First-principles data

Crystal & Space group & Case & Theory & Remark & Result \\
\hline
ReAl$_6$ & Cmcm, orthorhombic & r2SCAN-optimized geometry with lattice parameters b < a < c & r2SCAN + Boltzmann transport with a constant mean free path & this method missed its lab check; the mean Hall coefficient's sign depends on the scattering that is assumed; so anisotropic that a polycrystal's value can lie far from the mean & ordinary low-field Hall coefficient R$_H$ for B ∥ a at 295 K (negative for electrons) -0.639 ×10⁻¹⁰ m³/C; normal Hall coefficient at 295 K (low field along b, negative for n-type conduction) -2.40 ×10⁻¹⁰ m³/C; low-field ordinary Hall coefficient R$_H$ at 295 K for B ∥ c 1.28 ×10⁻¹⁰ m³/C; ordinary ⟨R$_H$⟩ (295 K, B → 0, orientation average) -0.587 ×10⁻¹⁰ m³/C \\
Heusler Pd2ZrAl & Fm-3m & r2SCAN structure & r2SCAN + spin-orbit coupling + Boltzmann transport with a constant mean free path & the same calculation in r2SCAN missed its lab check; the lattice has imaginary phonons at 295 K in one or more functionals & low-field ordinary Hall constant at 295 K (positive if hole-like) 0.019 ×10⁻¹⁰ m³/C \\